| Compound | System | Theory | Remark | Result |
|---|---|---|---|---|
| HCOOH* → CHOH* + O* on Rh(111) precovered with 9.9 F/nm² | A = 1.01 nm² | optB88-vdW//rev-vdW-DF2 | the same calculation in rev-vdW-DF2 missed its lab check on clean surfaces' barriers; the barrier may be too high, as the path starts above the reactants' lowest state; only an estimate, as no saddle converged | activation barrier from the adsorbed reactant 2.68 eV; reverse activation barrier from the separately adsorbed products 1.70 eV; energy of the transition state relative to the gas-phase reactant 1.17 eV |
| surface reaction N₂H₄(ads) → 2 NH₂(ads) on Ru(0001) with C₂H₅ preadsorbed at a coverage of 5.9 nm⁻² | A = 1.02 nm² | r2SCAN+rVV10//rev-vdW-DF2 | the same calculation in rev-vdW-DF2 missed its lab check on clean surfaces' barriers | activation barrier from the adsorbed reactant 0.43 eV; reverse activation barrier from the separately adsorbed products 1.93 eV; energy of the transition state less that on the clean surface, both relative to the gas 1.24 eV |
| CCHCHCHCHC* dissociation to CCHCHCHCC* + H* at the (100) surface of iridium | - | RPBE//rev-vdW-DF2 | - | activation barrier from the adsorbed reactant 0.54 eV |
| reaction MoH2Cp2* → MoH2(Cp)* + (Cp)* on Mo(321) | - | r2SCAN+rVV10//rev-vdW-DF2 | the same calculation in rev-vdW-DF2 missed its lab check; an adsorbate's ring lies on the surface, and has nearly left its metal; the saddle has no imaginary mode on a rigid slab; it probably has a faster way to split | activation barrier from the adsorbed reactant 0.00 eV |